r²SCAN predicts that an O atom (bonded to 2 Ga and 2 Zn; 3.44 Å from the defect) at an O vacancy (charge +2; the missing O was bonded to 2 In and 2 Zn; nearest metals Zn at 1.9 Å, Zn at 2.3 Å, In at 2.3 Å, In at 3.0 Å and Zn at 3.3 Å) in reduced-density amorphous InGaZnO<sub>4</sub> (ρ = 4.75 g cm⁻³) (remark: such values missed their lab check; a learned potential made the glass; the structure isn't a minimum in HSE06; includes a lasting rearrangement of the glass) has a quadrupole coupling C_Q of ¹⁷O of 3.16 MHz and a field-gradient asymmetry η of 0.89.